Simulation summary

With r2SCAN, we obtain for MnPtZnGa (space group I$\bar{4}$m2, tetragonal) a DOS at E$_F$ with SOC of 0.28 per eV per atom.

Calculations on Sr$_2$InSn (space group Fm$\bar{3}$m, cubic) with r2SCAN yield a DOS at E$_F$ with SOC of 0.63 per eV per atom.